Simulation summary

When tetragonal NaLaZr<sub>2</sub>O<sub>6</sub> in P4/mmm (at 4 GPa) is calculated with MACE-MPA-0 (machine-learned potential), the atomic volume is 14.0 A^3/atom.
When tetragonal Ba<sub>2</sub>TiVO<sub>6</sub> in P4/mmm is calculated with r²SCAN, the atomic volume is 12.5 A^3/atom.